[HSE06] ordered In₀.₆₂₅Ga₀.₃₇₅Sb (P1), tin substituting for gallium (Sn_Ga) (site 3 of 3), 1 out of 6 (remark: doubtful: it includes the strain energy of another functional's geometry): substitution energy = 0.91 eV
[HSE06+D3] Zr₂TiSn₂Se₁₀ (C2/m), 2D form, 1-layer: electron affinity χ = 5.23 eV
[PBEsol] Hf2IrSi2 (P4/mbm): formation enthalpy = -1.05 eV per atom
[PBEsol] rock-salt NbC (Fm-3m), La substituting for Nb, 1 in 27: density of states within about 0.4 eV of the Fermi energy = 0.371 states/eV per atom